First-principles data

According to MACE-MPA-0 (machine-learned potential), Sc6FeZn5 in Immm has a V/N of 18 Å^3/atom. At the r2SCAN level, gallium-site aluminum (Al_{Ga}) in V6PtGa in Pm-3, cubic (1/4 substitution) shows a substitutional energy of 0.1 eV. According to PBE0, Rb2CuAuIBr5 in Fmm2, orthorhombic has a calculated band gap of 1.9 eV. According to r2SCAN, the neutral selenium vacancy (V_{Se}) (site 2 of 8) in MgZnSe2 in Cm, monoclinic (32 atoms per supercell) has a calculated widest DOS gap near the Fermi level EF of 1.929 eV and a calculated energy gap between occupied and unoccupied states of 1.929 eV. At the rVV10 level, Hg2Sb12Se7Te14 in P1, triclinic (two solute atoms near each other) shows a shortest Hg–Hg distance of 4.329 Å. According to r2SCAN, the neutral sulfur vacancy (V_{S}) (next to 3 Cd and 1 Mg) in Mg3Cd3S4Te2 in Pm, monoclinic (24 atoms per supercell) has a mean radial shift ⟨Δr⟩ of the defect's first neighbours (negative if inward) of -0.163 Å and a maximum host-atom displacement Δr_max of 0.712 Å. According to PBEsol, the (100) surface of Cd2Zn3S4Se in I-4m2, tetragonal (5.9 Å thin film) has a surface energy of 0.5 J/m^2. At the r2SCAN level, thallium-site indium (In_{Tl}) (site 2 of 2) in AuTlSb in Pna21, orthorhombic (1/8 substitution) shows a substitutional energy of -0.1 eV. At the HSE12s level, the (100) surface of Sr2TiO3F2 in P4/nmm, tetragonal (5.6 Å thin film) (remark: doubtful: it includes the strain energy of another functional's geometry) shows a surface energy of 0.8 J/m^2. In the lab, bulk Ga0.5In0.5Sb (alloy, F-43m) shows a band gap of 0.34 eV. According to HSE06, the (110) surface of InGaSb2 in Pmn21, orthorhombic (8.7 Å thin film) has a calculated smallest valence-to-conduction band gap at the same k-point of 1.133 eV. At the PBEsol level, the neutral barium vacancy (V_{Ba}) in BaCa3Pd in Pm-3m, cubic (pure-element reservoirs, 40-atom supercell) shows a formation energy E_f of 1.0 eV. At the MACE-MPA-0 (machine-learned potential) level, a neutral Fe-on-Au antisite in FeRh4AuGa2 in P4/mmm (32-atom cell, from the pure elements) shows a formation energy E_f of -0.6 eV. According to r2SCAN, the (110) surface of Cs2SeCl6 in Fm-3m, cubic (3.6 Å thin film) has an electron affinity (EA) of 3.6 eV. At the r2SCAN level, YTaAl in P4/nmm, tetragonal shows a density of states within about 0.4 eV of the Fermi energy of 0.768 states/eV per atom. At the SG4 level, a neutral yttrium antisite on the platinum site (Y_{Pt}) in YPt2Cu in P4/mmm, tetragonal (32 atoms per supercell) shows a density of states within about 0.4 eV of the Fermi energy of 0.299 states/eV per atom. At the HSE06 level, the (111) surface of NbW in Fd-3m, cubic (11.1 Å thin film) shows a calculated band gap of 0.0 eV. At the r2SCAN level, the (101) surface of U2SbN2 in I4/mmm (3.6 Å film) (remark: doubtful: it includes the strain energy of another functional's geometry) shows a surface energy of 1.2 J/m^2. At the SevenNet-l3i5 (machine-learned potential) level, Hf3ZrCo4Ni4In4 in P-43m, cubic shows a polycrystalline transverse sound velocity of 1.777 km/s and an elastic Debye temperature θD of 239.6 K. According to PBEsol, a neutral oxygen interstitial (O_{i}) in BaSrAl4O8 in Imm2, orthorhombic (pure-element reservoirs, 28-atom supercell) has a formation energy E_f of 1.1 eV. At the HSE06 level, a neutral In-on-Al antisite (site 2 of 5) in In2Al5As5Sb2 in Cm (42-atom cell, from the pure elements) (remark: doubtful: it includes the strain energy of another functional's geometry) shows a formation energy E_f of 0.5 eV. At the r2SCAN level, the (100) surface of Cd2SnGeAs4 in I-4, tetragonal (12.0 Å thin film) shows a calculated band gap of 0.8 eV. According to r2SCAN, Ba2GeNAs in P21/m, monoclinic has a ΔEf of -0.9 eV atom⁻¹. According to r2SCAN, Zn2Cd3STe4 in Cm has an orientationally averaged effective hole mass (harmonic average) of 0.443 m₀. According to HSE06, rocksalt GdBi (remark: doubtful) has a spin polarization P close to the Fermi level of 28.17 %.